Simulation summary

We ran LAK on r2SCAN geometries on an O atom (bonded to 1 Ga and 3 Zn; 3.42 Å from the defect) at interstitial H (charge +1; as a hydroxyl; nearest metals Zn at 2.4 Å, Zn at 2.6 Å, Ga at 2.6 Å, In at 2.8 Å and Ga at 2.8 Å) in a-InGaZnO (In:Ga:Zn = 1:1:2) (remark: such values missed their lab check; a learned potential made the glass) and found that its C_Q (e²qQ/h) of ¹⁷O is 3.48 MHz.
We ran LAK on r2SCAN geometries on an O atom (bonded to 1 In, 1 Ga and 2 Zn; 2.86 Å from the defect) at an O vacancy holding one H (charge -1; as H on metal; the missing O was bonded to 1 In, 1 Ga and 1 Zn; nearest metals Zn at 1.7 Å, Ga at 1.7 Å, In at 2.3 Å, In at 2.8 Å and Zn at 3.2 Å) in a-InGaZnO (In:Ga:Zn = 2:1:3) (remark: such values missed their lab check; a learned potential made the glass; it may ionize in a larger cell; metals trap two of the electrons, and in HSE06 such forms are almost never as stable as charge +1; the sign means little, as η is near 1) and found that its C_Q (e²qQ/h) of ¹⁷O is 1.52 MHz.
When an O atom (bonded to 2 In and 1 Ga at 1.87 to 2.12 Å) in amorphous indium gallium oxide with an atomic In:Ga ratio of 2:1 (pristine structure from quench run 3) is calculated with LAK on r2SCAN geometries (remark: such values missed their lab check; a learned potential made the glass), the C_Q (e²qQ/h) of ¹⁷O is 4.50 MHz.
When an O atom (bonded to 1 In and 2 Ga at 1.86 to 2.24 Å) in a-InGaZnO (In:Ga:Zn = 2:3:1) (pristine structure from quench run 3) is calculated with r2SCAN with semicore states (remark: such values missed their lab check; a learned potential made the glass), the C_Q (e²qQ/h) of ¹⁷O is 4.97 MHz.